MACE-MPA-0 (machine-learned potential) run on Ir5Cr4V [P4/mmm] finished: polycrystalline shear modulus in the Voigt-Reuss-Hill approximation = 159.5 GPa, Hill-averaged Young's modulus = 397.5 GPa, elastic tensor component C11 = 488.0 GPa, elastic tensor component C12 = 88.45 GPa, elastic tensor component C13 = 184.4 GPa, elastic tensor component C33 = 464.9 GPa